First-principles data

Task: estimate the AM05 result for B20 PtAl (uniaxial strain ε = +1.2% along [111]).
Answer: volume 14.4 Å³ per atom

Task: estimate the HSE06 hybrid DFT result for Ba₂IrCu in R3m (at p = 2 GPa).
Answer: DOS within ~0.2 eV of EF 0.272 states/eV per atom

Q: What does HSE06 hybrid DFT give for Ba₂ZrTiN₄ in P4mm (biaxially strained by +1.2% in the (001) plane)?
A: The theoretical band gap is 1.95 eV.

Task: estimate the HISS result for Na₂LiRhH₆ in Fm3̄m.
Answer: theoretical band gap 4.79 eV